Computed values

Q: What does DFT-HSE06 give for tungsten titanium carbide (WTiC2) (P31m)?
A: The calculated band gap is 0.00 eV.

Q: What does DFT (LDA) give for RhAlBr6 (C2) (remark: doubtful: it includes the strain energy of another functional's geometry)?
A: The energy of formation is -1.12 eV per atom.

Task: estimate the DFT-PBEsol result for AlB4N5 (I-4) (remark: without LO-TO splitting).
Answer: top optical phonon 1034 cm⁻¹

Task: estimate the PET-OMAD-S (machine-learned potential) result for titanium vanadium molybdenum nitride (TiVMo2N2) (Imm2).
Answer: lowest optical phonon at the zone centre (negative if imaginary) 181.3 cm⁻¹

Q: What does rSCAN give for Ga2Al2Te3S3 (Cm) (remark: doubtful: it includes the strain energy of another functional's geometry)?
A: The energy of formation is -0.70 eV per atom.

Task: estimate the PET-OMat-S+D3(BJ) (machine-learned potential) result for potassium lithium zirconium telluride (K2Li2ZrTe4) (C222) (remark: without LO-TO splitting).
Answer: top optical phonon 393 cm⁻¹

Q: What does DFT-r2SCAN give for lithium gallium scandium oxide (Li2GaScO4) (I-4)?
A: The energy of formation is -2.62 eV per atom.

Q: What does DFT-PBEsol give for CdMg7S5Se3 (P3m1) (remark: without LO-TO splitting)?
A: The top optical phonon is 388 cm⁻¹.